Crystal  Symmetry  Theory  Remark  Largest atomic moment [μB]  Magnetisation [T]  Lead of parallel spins over the best other order [meV per magnetic atom]
MnCoNd<sub>2</sub>O<sub>6</sub>  C2/m, #12  r²SCAN+U  4f moments left out  2.76  0.61  14